| formula | symmetry | case | theory | remark | result |
|---|---|---|---|---|---|
| cubic PdIn | Pm3̄m, No. 221 | - | HSE | - | DOS near E_F (about ±0.2 eV) 0.249 states/eV per atom; mean Fermi speed 14.46 10⁵ m/s |
| cubic ZnTiF₆ | Fm3̄m, No. 225 | - | WC | doubtful | average electron effective mass 6.70 m₀ |
| orthorhombic CO₂ | Cmce, No. 64 | under an applied pressure of 1 GPa | PBE0 | - | theoretical smallest valence-to-conduction band gap at the same k-point 10.03 eV |
| tetragonal MoMn₃Pd₁₂ | P4/mmm, No. 123 | - | GGA-PBEsol | - | net spin moment 0.8 Bohr magnetons per atom |
| trigonal CoTeBr | P3m1, No. 156 | constrained to the RhTeBr lattice | rev-vdW-DF2 | - | c33 13.51 GPa; c44 7.10 GPa; Poisson's ratio (Voigt–Reuss–Hill average) 0.208 |
| Mo8Cr | I4/mmm | -1% biaxial strain in the (001) plane | GGA-PBEsol | - | mean atomic volume 15 A^3/atom |
| hexagonal YRu₂Zn₃ | P6/mmm, No. 191 | - | GGA-PBEsol | - | lowest optical phonon frequency at Γ (imaginary shown as negative) 84.41 1/cm |
| LuScH2ClI3 | P3m1 | - | rVV10 | - | formation energy -1.4 eV atom⁻¹ |
| orthorhombic Fe₂Co₃PdNi₂ | Cmmm, No. 65 | - | MS0 | - | net spin moment 1.6 Bohr magnetons per atom |
| orthorhombic SrAuSn₂ | Cmcm, No. 63 | - | r²SCAN | - | mean atomic volume 28 A^3/atom |
| tetragonal SrCaMgGa₇ | P4̄m2, No. 115 | - | GGA-PBEsol | - | mean atomic volume 21 A^3/atom |
| zincblende VS | - | - | r²SCAN | - | net spin moment 1.2 Bohr magnetons per atom |
| tetragonal CsCaBi | P4/nmm, No. 129 | under an applied pressure of 3 GPa | GLLB-SC | - | theoretical smallest valence-to-conduction band gap at the same k-point 3.356 eV |
| Zr2OsCo | R-3m | +1.5% biaxial strain in the (110) plane | HSE | not the ground state | theoretical bandgap 0.0 eV |
| cubic PtCo₃Al₄ | Im3̄m, No. 229 | - | LAK | doubtful: it includes the strain energy of another functional's geometry | formation energy -0.6 eV atom⁻¹ |
| tetragonal Rb₄WO₅ | I4, No. 79 | - | r²SCAN | - | theoretical smallest valence-to-conduction band gap at the same k-point 3.522 eV |